Task: estimate the r²SCAN+rVV10 result for the reaction Br(g) → Br(surface) on Br-covered Rh(111) at a coverage of 5.4 Br atoms/nm², starting from the clean surface (0.75 nm² slab cell) (remark: this method missed its lab check; r2SCAN+rVV10's magnetism here may be an artefact).
Answer: mean energy change of the reaction on going from zero to this coverage -3.54 eV

Q: What does RPA@PBEsol//r²SCAN+rVV10 give for the reaction HF(g) → HF(surface, split or whole) on diamond(111), with one H on each top C atom, after adsorbing 2.3 HF per nm² (0.88 nm² slab cell) (remark: r2SCAN+rVV10 missed its lab check on metals; a rebuilt layer, which a real surface needn't reach)?
A: The mean energy change of the reaction on going from zero to this coverage is 1.27 eV.

Q: What does r²SCAN+rVV10 give for the reaction I(g) → I(surface) on clean p(2×2)-reconstructed Si(100) surface with asymmetric (buckled) dimers after uptake of 5.1 I atoms/nm² (1.18 nm² slab cell) (remark: this method missed its lab check on metals)?
A: The mean energy change of the reaction on going from zero to this coverage is -3.03 eV.

Task: estimate the r²SCAN+rVV10 result for the reaction O(surface) + Cl2(g) → 2 Cl(surface) + 1/2 O2(g) on originally bare (0001) face of alpha-Al$_{2}$O$_{3}$ with 2.9 oxygen atoms removed per square nanometer and 2 Cl put in place of each (1.37 nm² slab cell) (remark: not checked against measurements; a rebuilt layer, which a real surface needn't reach).
Answer: mean energy change of the reaction on going from zero to this coverage -1.12 eV

Q: What does r²SCAN+rVV10 give for the reaction I(g) → I(surface) on I-covered Ir(100) at a coverage of 6.8 I atoms/nm², starting from the clean surface (1.18 nm² slab cell) (remark: this method missed its lab check)?
A: The mean energy change of the reaction on going from zero to this coverage is -3.18 eV.

Task: estimate the r²SCAN+rVV10 result for the reaction Br(g) → Br(surface) on Br-covered Ru(10$\bar{1}$0) at a coverage of 6.5 Br atoms/nm², starting from the clean surface (0.92 nm² slab cell) (remark: this method missed its lab check; r2SCAN+rVV10's magnetism here may be an artefact).
Answer: mean energy change of the reaction on going from zero to this coverage -3.72 eV

Task: estimate the rev-vdW-DF2//r²SCAN+rVV10 result for the reaction NH2(surface) + 1/2 F2(g) → F(surface) + 1/2 N2(g) + H2(g) on rearranged form of α-cristobalite SiO2(101) with NH2, after replacing 0.6 NH2 per nm² by F (1.63 nm² cell) (remark: not checked against measurements; the surface is metastable, as it has a lower form).
Answer: mean energy change of the reaction on going from zero to this coverage -2.60 eV

Q: What does RPBE//r²SCAN+rVV10 give for the reaction OH(surface) + HCl(g) → Cl(surface) + H2O(g) on hydroxylated monoclinic ZrO$_{2}$(001) with a bridging OH coverage of 7.5 per nm², in which 1.9 OH per nm² have been replaced by Cl (1.07 nm² slab cell) (remark: not checked against measurements)?
A: The mean energy change of the reaction on going from zero to this coverage is 0.05 eV and the ΔE$_{r}$ averaged over the coverage interval starting at 0.9 nm⁻² and ending at this coverage is 0.06 eV.

Q: What does r²SCAN+rVV10 give for the reaction 1/2 H2(g) → H(surface) on initially bare Si0.5Ge0.5(100), with buckled dimers (p(2×2)), after adsorbing 9.8 H per nm² (1.23 nm² cell) (remark: this method missed its lab check on metals; a rebuilt layer, which a real surface needn't reach; one random arrangement of the alloy)?
A: The mean energy change of the reaction on going from zero to this coverage is -0.59 eV and the ΔE$_{r}$ averaged over the coverage interval starting at 8.2 nm⁻² and ending at this coverage is -0.08 eV.

Q: What does RPBE//r²SCAN+rVV10 give for the reaction 1/2 Br2(g) → Br(surface) on Br-covered Al(100) at a coverage of 0.8 Br atoms/nm², starting from the clean surface (1.27 nm² slab cell) (remark: r2SCAN+rVV10 missed its lab check)?
A: The mean energy change of the reaction on going from zero to this coverage is -1.41 eV.

Q: What does RPBE//r²SCAN+rVV10 give for the reaction NH2(surface) + HBr(g) → Br(surface) + NH3(g) on GaN(0001), with NH2 on three in four of the top Ga atoms and NH3 on the rest, after replacing 2.9 NH2 per nm² by Br (1.05 nm² cell) (remark: not checked against measurements; a rebuilt layer, which a real surface needn't reach; the polar slab has an unscreened field)?
A: The mean energy change of the reaction on going from zero to this coverage is -1.21 eV and the ΔE$_{r}$ averaged over the coverage interval starting at 1.0 nm⁻² and ending at this coverage is -1.26 eV.

Q: What does RPBE//r²SCAN+rVV10 give for the reaction 1/2 N2(g) → N(surface) on clean p(2×2)-reconstructed Ge(100) surface with asymmetric (buckled) dimers after uptake of 6.3 N atoms/nm² (1.28 nm² slab cell) (remark: r2SCAN+rVV10 missed its lab check on metals; a rebuilt layer, which a real surface needn't reach)?
A: The ΔE$_{r}$ averaged over the coverage interval starting at 3.1 nm⁻² and ending at this coverage is 0.66 eV.

Task: estimate the RPBE//r²SCAN+rVV10 result for the reaction HCl(g) → HCl(surface, split or whole) on initially bare AlN(10-10), after adsorbing 9.7 HCl per nm² (0.93 nm² cell) (remark: not checked against measurements; a rebuilt layer, which a real surface needn't reach).
Answer: ΔE$_{r}$ averaged over the coverage interval starting at 6.5 nm⁻² and ending at this coverage -0.31 eV

Q: What does RPBE//r²SCAN+rVV10 give for the reaction OH(surface) + HBr(g) → Br(surface) + H2O(g) on Br-substituted hydroxylated hexagonal La$_{2}$O$_{3}$(0001) (rearranged OH termination, 5.0 OH replaced per nm²) (1.20 nm² slab cell) (remark: not checked against measurements; a rebuilt layer, which a real surface needn't reach)?
A: The mean energy change of the reaction on going from zero to this coverage is -0.81 eV and the ΔE$_{r}$ averaged over the coverage interval starting at 2.5 nm⁻² and ending at this coverage is -0.51 eV.

Task: estimate the RPBE//r²SCAN+rVV10 result for the reaction HF(g) → HF(surface, split or whole) on fluorinated bixbyite Y2O3(111), with 3.1 bridging F per nm², after adsorbing 0.5 HF per nm² (1.94 nm² cell) (remark: not checked against measurements).
Answer: mean energy change of the reaction on going from zero to this coverage -1.47 eV

Task: estimate the r²SCAN+rVV10 result for the reaction 1/2 H2(g) → H(surface) on initially bare 4H-SiC(11-20), after adsorbing 3.7 H per nm² (1.07 nm² cell) (remark: this method missed its lab check on metals).
Answer: mean energy change of the reaction on going from zero to this coverage -1.28 eV and ΔE$_{r}$ averaged over the coverage interval starting at 1.9 nm⁻² and ending at this coverage -1.30 eV